{"compound": "gaseous Rh(PH2)(CO)2", "method": "ωB97X-D3(BJ)", "electric dipole moment [D]": 1.12}
{"compound": "luzonite Ga3AlAs4", "space_group": "P-43m", "system": "Be on Al's site, an ordered alloy", "method": "HSE06", "remark": "not checked against measurements", "highest thermodynamically stable charge state [e]": 0.00, "lowest stable net charge [e]": -1}
{"compound": "bare 4H-SiC(11-20)", "system": "surface C atom (bonded to C and 3 Si; 0.1 Å above the adsorbate-free surface's top heavy atom) beside adsorbed atomic O, coverage 0.93 per nm²", "method": "HSE06 ΔSCF on r²SCAN+rVV10 geometries", "remark": "a bond of the surface opens", "C 1s binding energy (referenced to the vacuum level of the adsorbate-free surface, calibrated to one measured line) [eV]": 289.64, "ΔE_B(C 1s) relative to the substrate line [eV]": 1.74}
{"compound": "fluorinated (0001)-oriented alpha-phase Al2O3, fluorine areal density 10.2×10¹⁴ cm⁻²", "system": "reaction Al* + 3 F* + CH4(g) → Al vacancy + AlF2(CH3)(g) + HF(g) at a top Al atom (originally bonded to 3 F and 3 O), restructured surface, 1.37 nm² supercell", "method": "HSE06-D3(BJ)//r²SCAN+rVV10", "remark": "r2SCAN+rVV10 missed its lab check on which materials etch; the surface has many rebuilt forms, and lower ones may exist", "ΔE_rxn per atom removed (overall reaction) [eV]": 6.19}